DFT results

According to derived from the relaxation of a second structure type (r2SCAN+rVV10), wurtzite MgTe in P63mc has a calculated absolute difference in the density-functional band gap E_g with respect to the NaCl-type structure of 2.17 eV.